First-principles data

Task: estimate the r²SCAN result for tetragonal KMn₄As₃ (No. 123).
Answer: average volume per atom 22.0 Å³ per atom

Q: What does r²SCAN give for tetragonal NiMnTi₂N₄ (No. 119)?
A: The crystallographic density Dx is 5.90 g cm⁻³, the signed distance to the hull of all other phases (positive above) is 72 meV atom⁻¹, the atomization energy per atom is 5.62 eV/atom and the DOS(EF) is 0.35 per eV per atom.

Task: estimate the r²SCAN result for GaHfO2(BO3) (Cc).
Answer: crystallographic density Dx 6.59 g cm⁻³ and atomization energy per atom 6.54 eV/atom

Q: What does r²SCAN give for tetragonal Sr₃LaFe₄Zn₄As₈ (No. 99)?
A: The formation energy per atom is -0.69 eV/atom.

Q: What does r²SCAN+U give for monoclinic SnV₂O₅ (No. 15)?
A: The maximum local moment m_max is 1.49 μB, the magnetization is 0.52 T and the energy gain of the FM state over the most stable alternative spin configuration is 1 meV per magnetic atom.

Task: estimate the derived from the RPA on the volume (on r²SCAN's orbitals) result for trirutile ZnSb₂O₆.
Answer: RPA mass density 6.62 g cm⁻³
Experiment gives it a density of 6.73 g/cm³ (ordoñezite, calculated from X-ray cell).

Q: What does r²SCAN give for monoclinic La₆VN (No. 11)?
A: The crystallographic density Dx is 6.01 g cm⁻³, the atomization energy per atom is 4.53 eV/atom and the DOS(EF) is 0.83 per eV per atom.

Task: estimate the r²SCAN result for hexagonal Ti₆Fe₇Zn₅ (No. 194).
Answer: average volume per atom 13.9 Å³ per atom

Task: estimate the r²SCAN result for LuVO₃ perovskite.
Answer: crystallographic density Dx 8.36 g cm⁻³, signed distance to the hull of all other phases (positive above) -13 meV atom⁻¹ and atomization energy per atom 6.77 eV/atom

Q: What does HSE give for orthorhombic Cs₃NaGe₄ (No. 62)?
A: The net magnetic moment μ is 0.00 Bohr magnetons per atom.

Task: estimate the r²SCAN+rVV10 result for monoclinic Ag₃ScZrTe₅ (No. 12).
Answer: net magnetic moment μ 0.00 Bohr magnetons per atom

Task: estimate the r²SCAN result for orthorhombic Hf₃In₂Ga (No. 63).
Answer: net magnetic moment μ 0.00 Bohr magnetons per atom

Q: What does r²SCAN+rVV10 give for trigonal MoCuGeP₃ (No. 156)?
A: The formation energy per atom is -0.26 eV/atom.

Q: What does r²SCAN+U give for rhombohedral BeMnO₃(0001) surface (No. 148)?
A: The ionization potential is 7.46 eV.

Q: What does r²SCAN give for Ti4NbAl (Pmma)?
A: The formation energy per atom is -0.18 eV/atom.

Q: What does r²SCAN+rVV10 give for tetragonal CuMg₂AlTe₄ (No. 121)?
A: The crystallographic density Dx is 4.48 g cm⁻³, the signed distance to the hull of all other phases (positive above) is 26 meV atom⁻¹ and the atomization energy per atom is 3.38 eV/atom.

Q: What does r²SCAN give for Sr2RhO5 (Pna21)?
A: The bulk modulus B0 is 91 GPa.

Task: estimate the r²SCAN+rVV10 result for trigonal InGeSb (No. 143).
Answer: crystallographic density Dx 5.61 g cm⁻³, signed distance to the hull of all other phases (positive above) 47 meV atom⁻¹ and atomization energy per atom 3.25 eV/atom

Task: estimate the r²SCAN+U result for Mn4SiO10 (P-421m).
Answer: net magnetic moment μ 0.00 Bohr magnetons per atom

Task: estimate the r²SCAN+rVV10 result for ZrO(NO3)2 (C2/c).
Answer: net magnetic moment μ 0.00 Bohr magnetons per atom

Task: estimate the r²SCAN+U result for monoclinic SrGdMnGeO₆ (No. 4).
Answer: net magnetic moment μ 0.30 Bohr magnetons per atom

Q: What does HSE give for rhombohedral LiBi₂OsO₆ (No. 146)?
A: The formation energy per atom is -1.21 eV/atom.

Q: What does r²SCAN+U give for orthorhombic Cr₂SiO₄ (No. 70)?
A: The crystallographic density Dx is 4.23 g cm⁻³ and the signed distance to the hull of all other phases (positive above) is 90 meV atom⁻¹.

Q: What does r²SCAN give for Ca4Ga5As (Immm)?
A: The crystallographic density Dx is 4.08 g cm⁻³, the signed distance to the hull of all other phases (positive above) is 226 meV atom⁻¹, the atomization energy per atom is 3.11 eV/atom and the DOS(EF) is 0.50 per eV per atom.

Task: estimate the r²SCAN+U result for monoclinic Cu₂MoO₅ (No. 12).
Answer: average volume per atom 11.6 Å³ per atom

Task: estimate the HSE06 fit to orders, Monte Carlo result for TbCrO3 (Pnma) (transition: Néel).
Answer: T_N from exchange constants fitted to HSE06 energies of spin configurations 83 K
In the lab, it shows a Néel temperature of 158 K (N1, uppermost transition).

Q: What does r²SCAN give for TiGe3N5 (R-3m)?
A: The theoretical E_gap is 0.00 eV.

Q: What does r²SCAN give for triclinic RuIrO₃ (No. 2)?
A: The maximum local moment m_max is 0.72 μB, the magnetization is 0.00 T, the magnitude of the spin polarisation P at the Fermi energy is 0.00 % and the energy gain of the FM state over the most stable alternative spin configuration is -27 meV per magnetic atom.

Task: estimate the HSEsol result for trigonal K₃Na(SeS)(CO₃) (No. 143).
Answer: formation energy per atom -1.50 eV/atom

Task: estimate the r²SCAN result for cubic WMnCo₂ (No. 225).
Answer: maximum local moment m_max 3.52 μB, magnetization 1.54 T, magnitude of the spin polarisation P at the Fermi energy 34 % and energy gain of the FM state over the most stable alternative spin configuration 123 meV per magnetic atom

Task: estimate the r²SCAN+rVV10 result for tetragonal Zr₂AlSb₂ (No. 116).
Answer: net magnetic moment μ 0.22 Bohr magnetons per atom

Q: What does r²SCAN give for orthorhombic AlNbO₃ (No. 31)?
A: The theoretical smallest direct band-gap energy Eg,dir is 1.60 eV.